{"compound": "Si-doped Σ3 (111)[1-10] symmetric tilt grain boundary in bcc Mo", "system": "one segregated atom for every 0.69 nm² of boundary", "method": "PBEsol", "remark": "only its sign in r2SCAN was checked against measurements", "solute-induced change in the work of separation per solute atom in the Rice-Wang model, lowest-energy site on either fracture surface (negative = embrittling) [eV]": -0.29}
{"compound": "gaseous SiH2(SH)", "system": "name: dihydrido(sulfanyl)silicon", "method": "ωB97M-V//ωB97X-D3(BJ)", "proportion of Si 3p character in the vertically ionised molecular orbital [%]": 56, "proportion of S 3p character in the vertically ionised molecular orbital [%]": 22, "proportion of Si 3s character in the vertically ionised molecular orbital [%]": 12, "proportion of H 1s character in the vertically ionised molecular orbital [%]": 7, "r_rms (ionized orbital, vertical ionization) [Å]": 1.8}
{"compound": "InSe monolayer, free-standing, with one top-side Se point vacancy and one Sn atom", "method": "rev-vdW-DF2 on r2SCAN+rVV10 geometries", "remark": "the same calculation in r2SCAN+rVV10 missed its lab check", "maximum binding energy over all sites, relative to the free atom (positive = bound) [eV]": 2.60, "penetration transition-state energy vs. free atom [eV]": -0.62, "lowest-energy-site energy with respect to an adatom on the pristine monolayer [eV]": -1.09, "energy difference between the penetration transition state and an adatom on the pristine sheet, positive if the transition state is higher [eV]": 0.89}
{"compound": "gas-phase reaction IrCp(CO)2 → IrCp(CO) + CO", "method": "PBE0-D3(BJ)", "remark": "not checked against measurements; a ground state's spin is unsure", "bond dissociation enthalpy, ΔH_298 [kJ/mol]": 298.5, "entropy of reaction at 298 K and 1 bar [J/(mol K)]": 167}
{"compound": "β-Si3N4(0001) with NH2 and NH coverages of 6.0 and 6.0 nm⁻²", "system": "band of the rock of CH3 bonded to Si (mixed with the antisymmetric Si-C stretch of CH3 bonded to Si; skeletal bend at Si bonded to two C and two N; the 2nd highest in wavenumber of 4 such; one mode per cell) at the reacting site after the step N-H* + SiMe3(NMe2) → N-SiMe2(NMe2)* + CH4, A_cell = 1.5 nm²", "method": "r2SCAN+rVV10", "remark": "not checked against measurements; the product may have lower forms", "integrated IR absorption intensity per cell, polarised along the surface normal [km/mol]": 8.2}
{"compound": "an isolated pair of neutral Li and As atoms", "system": "lowest electronic state found, relative to the separate atoms", "method": "scalar-relativistic LDA", "remark": "not checked against measurements", "interaction energy at a separation of 0.35 Å [eV]": 571.2, "interaction energy at a separation of 0.4 Å [eV]": 416.3, "interaction energy at a separation of 0.45 Å [eV]": 310.6, "interaction energy at a separation of 0.5 Å [eV]": 234.0, "interaction energy at a separation of 0.6 Å [eV]": 134.3, "interaction energy at a separation of 0.7 Å [eV]": 78.89}
{"compound": "hydrogenated amorphous silicon carbonitride (SiCN:H) with 21% H (modelled as Si46N32C26H28)", "system": "reaction Si-N + NH3 → Si-NH2 + H-N of one molecule with one Si-N bond, at one 1.84 Å bond picked for a low transition state, with the attacked Si bonded to 1 N and 3 C, and the leaving N to 3 Si at angles of 84° and 132° to the bond", "method": "rev-vdW-DF2 on r2SCAN+rVV10 geometries", "remark": "barely checked against measurements; the glass is a bond-switching model; this glass's gap and easiest reactions may be those of defects; probably about 0.2 eV too low, to judge by coupled cluster on molecules", "transition-state energy relative to the gas-phase molecule and pristine glass [eV]": 0.06, "energy barrier relative to the most stable pre-reaction complex at the bond [eV]": 0.27}
{"compound": "amorphous InGaZnO4 with a low mass density of 5.53 g cm⁻³", "system": "O atom (bonded to 2 In and 1 Ga at 1.85 to 2.13 Å), no defects, quench #2", "method": "HSE06 on r2SCAN geometries", "remark": "such values missed their lab check; a learned potential made the glass", "nuclear quadrupole coupling constant C_Q of ¹⁷O [MHz]": 5.20}
{"compound": "reaction 2 Sc(MeCp)3(g) + Al(N(CH3)2)3(g) → Sc2Al(s) + 6 cyclo[C(CH2)CHCHCHCH](g) + 3/2 C2H2(g) + 3 HCN(g) + 9 H2(g)", "method": "r2SCAN+rVV10//rev-vdW-DF2", "remark": "this method missed its lab check, putting depositions too far uphill", "reaction energy from total electronic energies [eV]": 27.40, "thermodynamic driving force as ΔG of reaction at 200 °C, each gas at 1 bar [eV]": 13.49, "thermodynamic driving force as ΔG of reaction at 300 °C, each gas at 1 bar [eV]": 11.14, "thermodynamic driving force as ΔG of reaction at 400 °C, each gas at 1 bar [eV]": 8.76}
{"compound": "CuAu-ordered Ga0.5Al0.5As", "space_group": "P-4m2", "system": "gold-on-gallium substitution, ordered alloy, chemical potentials referenced to the elemental phases", "method": "r2SCAN with HSE06 band edges", "remark": "not checked against measurements", "formation energy with the Fermi level at midgap [eV]": 2.25, "favoured charge state with the Fermi energy at the middle of the band gap [e]": -1}
{"compound": "m-ZrO2", "system": "oxygen vacancy defect complexed with a silicon-on-zirconium substitution, lowest-energy structure taken separately for each charge", "method": "DD-r2SCAN", "remark": "not checked against measurements", "defect relaxation volume in charge state +2 at EF = E_VBM [Å^3]": -2.0, "ΔV_rel (q = +2, EF = EC) [Å^3]": -1.3, "slope of defect formation energy vs. (001) biaxial tensile strain, charge state +2, Fermi level at VBM [meV/%]": 228, "∂E_form/∂ε for [100] uniaxial loading with free lateral relaxation, tensile strain positive, charge +2, Fermi energy at the VBM [meV/%]": 72}
{"compound": "the reaction Rh(CH2CHCH2)(CO)2* → Rh(CO)2* + CH2CHCH2* on Si-terminated MnP-type RhSi(011) (axes b < a < c)", "method": "harmonic transition-state theory on rev-vdW-DF2", "remark": "this method missed its lab check on barriers", "log10 of the rate constant of the forward reaction in s⁻¹ at 200 °C": 12.2, "log10 of the rate constant of the forward reaction in s⁻¹ at 300 °C": 12.5, "log10 of the rate constant of the forward reaction in s⁻¹ at 400 °C": 12.7, "log10 of the backward rate constant in site⁻¹ s⁻¹ at 300 °C and unit coverages": 6.7, "common logarithm of the reaction probability per molecule striking the surface from the gas at 300 °C": 0.0}